Computed values

## (0001)-oriented α-Al2O3 with a bare surface, band of the antisymmetric deformation of CH3 bonded to Si (mixed with the antisymmetric deformation of CH3 bonded to N; 6 modes per cell) at the reacting site after the step SiMe3(NMe2) → SiMe3* + NMe2*, supercell cross-section 1.4 nm²
PBEsol results
remark: such values missed their lab check in r2SCAN+rVV10; the product may have lower forms
harmonic wavenumber (intensity-weighted mean): 1381 cm-1

## hydroxylated monoclinic HfO2(001), with 7.6 bridging OH per nm², band of the antisymmetric Si-C stretch of CH3 bonded to Si (mixed with the rock of CH3 bonded to Si; one mode per cell) at the reacting site after the step O-H* + SiMe3(NMe2) → O-SiMe3* + HNMe2, 1.1 nm² cell
r²SCAN+rVV10 results
remark: such values missed their lab check in r2SCAN+rVV10; the product may have lower forms
harmonic wavenumber: 686 cm-1
harmonic wavenumber with D in place of H: 577 cm-1

## Ru(0001) (clean), band of the Ru-O stretch of O bonded to Mo and Ru (one mode per cell) at the reacting site after the step MoO2Cl2 → MoOCl2* + O*, supercell cross-section 1.0 nm²
r²SCAN+rVV10 results
remark: such values missed their lab check in r2SCAN+rVV10; the product may have lower forms
harmonic wavenumber: 367 cm-1

## (3 NH2 + NH3)/AlN(0001) with one adsorbate atop every surface Al, band of the N-H stretch of hydrogen-bonded NH3 bonded to Al (the lower in wavenumber of 2 such; 3 modes per cell), supercell cross-section 1.0 nm²
rev-vdW-DF2 results
remark: the slab has an unscreened polarization field
harmonic wavenumber (intensity-weighted mean): 2848 cm-1

## β-Si3N4(0001) covered with NH2 (6.0 nm⁻²) and NH (6.0 nm⁻²), gain peak (mostly the N-H stretch of hydrogen-bonded NH bonded to two Si; the lower in wavenumber of 2 such) in the infrared difference spectrum (after less before, reacting groups only, field normal to the surface, 20 cm-1 line width) of the step N-H* + SiH2I2 → N-SiH2I* + HI, supercell cross-section 1.5 nm²
r²SCAN+rVV10 results
remark: such values missed their lab check in r2SCAN+rVV10; the product may have lower forms
harmonic wavenumber: 3223 cm-1

## amorphous SiO2 with 4.1 OH/nm², band of the Si-O stretch of OH bonded to Si (mixed with the motion of the slab's own bonds; the lower in wavenumber of 2 such; one mode per cell) at the reacting site after the step O-H* + SiMe3(NMe2) → O-SiMe2(NMe2)* + CH4, supercell cross-section 1.5 nm²
r²SCAN+rVV10 results
remark: such values missed their lab check in r2SCAN+rVV10; one small patch, and a learned potential made the glass; noisy force constants; the product may have lower forms
harmonic wavenumber: 940 cm-1

## Mo(110) (clean), band of the up-and-down vibration of H bonded to three Mo (mixed with the in-plane vibration of H bonded to three Mo; one mode per cell) at the reacting site before the step F* + H* → HF (earlier: HF dissociates at a bond to H), supercell cross-section 1.1 nm²
rev-vdW-DF2 results
remark: such values missed their lab check in r2SCAN+rVV10
harmonic wavenumber: 1141 cm-1

## diamond cubic Si (Fd-3m, #227), nitrogen-antimony pair (N_i–Sb_Si), charge 0, Cs symmetry, local vibrational mode: the 2nd highest of 3
HSE06 at r²SCAN's lattice results
harmonic wavenumber (64-site cell, one k-point): 687 cm-1